Calculated properties

A Hf atom (bonded to 4 O at 1.95 to 2.24 Å and 1 Hf at 3.16 Å; 1.7 Å from the defect's centre; 1.0 Å into the monoclinic HfO2 from the interface) at an O vacancy (charge -1; spin moment 1 μB; 0.8 Å into the monoclinic HfO2 from the interface) in a stack of m-HfO2(001)/a-SiO2 heterostructure was studied in PBEsol ΔSCF on HSE06 geometries (remark: atoms' shifts narrowly missed their lab check; one small model of the interface; includes a move of the unpaired electrons, which photoemission may not show; the frozen core made Hf's shifts 21% too large in test molecules), where its Hf 4f ΔBE, final-state part (with defect minus without, same atom) equals -0.74 eV.

Within PBEsol ΔSCF on HSE06 geometries, a Hf atom (bonded to 1 H at 2.00 Å and 6 O at 2.06 to 2.28 Å; bonded to the added H; 4.8 Å into the amorphous Hf0.5Zr0.5O2 from the SiO2/Hf0.5Zr0.5O2 interface nearest the channel's upper face) at interstitial H (charge -1; 4.4 Å into the amorphous Hf0.5Zr0.5O2 from the SiO2/Hf0.5Zr0.5O2 interface nearest the channel's lower face) in a stack of Hf0.5Zr0.5O2/SiO2 on a (001)-oriented silicon substrate (remark: atoms' shifts narrowly missed their lab check; one small model of the interface; includes a wider rearrangement of the stack; without the defect, a final state kept from drawing electrons into an empty level; a final state kept from drawing electrons into an empty level; the frozen core made Hf's shifts 21% too large in test molecules) is found to have a Hf 4f ΔBE, final-state part (with defect minus without, same atom) of -0.05 eV.